Calculations on a W atom (in Cl4W; bonded to 4 Cl, and to 2 Ir of the surface) of the adsorbed product of the step WCl5 → WCl4* + Cl* on pristine Ir(111) (surface coverage 0.98 nm⁻²) with r2SCAN on r2SCAN+rVV10 geometries (remark: the product may have lower forms) yield a Bader charge on W in the ground state of 1.76 e, a Bader charge on W in the core-hole state, including the charge of the hole of 1.34 e, a ground-state spin moment localized on W of 0.71 μ_B, a local spin magnetic moment on W in the core-hole state of 1.06 μ_B and a gain in QTAIM electron population of the adsorbate due to the core hole (exaggerates the charge transfer) of 1.20.
With r2SCAN meta-GGA, we obtain for the P-Nb pair (PSe–NbW) in 2H-WSe2 (2H phase, at the experimental lattice parameters, q = 0) a W Bader charge (mean of 2 atoms, 2.6 Å from defect centre) of 1.05 e, an atoms-in-molecules (AIM) charge of one selenium atom 2.6 Å from the defect's center of -0.60 e, a Se Bader charge (mean of 2 atoms, 2.7 Å from defect centre) of -0.60 e, a q_Bader(Se) at 3.5 Å from the defect centre (mean of 2 atoms, lower-valued of 2 distinct sets there) of -0.61 e, an average Bader charge of 2 Se atoms 3.5 Å from the defect center (higher-valued of 2 types at that distance) of -0.55 e and an atoms-in-molecules (AIM) charge of one tungsten atom 3.5 Å from the defect's center of 1.08 e.
Calculations on the W-Si pair (WHf–SiHf) in ordered Hf0.5Zr0.5O2 in Pc, monoclinic (polar orthorhombic phase, Hf and Zr in alternate (001) planes, charge +2, atom: W with 7 O at 1.85 to 2.25 Å, part of the defect) with r2SCAN meta-GGA yield a ground-state Bader charge of W of 3.07 e.
With r2SCAN meta-GGA, we obtain for an added W atom (bonded to 5 O at 1.88 to 2.53 Å and 1 W at 2.69 Å; 2.4 Å into the amorphous Al2O3 from the electrode's outer plane) at W on Al's site (2.4 Å into the amorphous Al2O3 from the electrode's outer plane) in a stack of sandwich of non-crystalline Al2O3 between tungsten (110) slabs enriched in oxygen by 6.2 atoms per nm² (remark: one small model of the interface; the stack has a lower, rebuilt form; includes a wider rearrangement of the stack) a Bader charge on W in the ground state of 1.95 e and a change in the atom's electron count on creating its core hole, for bands within about 1 eV of the Fermi level of 0.54.